First-principles data

compound	space group	method	energy of formation [eV/atom]
Sc₂GaAlO₆	Cm, no. 8	r2SCAN	-3.17
InAl₅Sb₆	P31m, no. 157	PBE	-0.15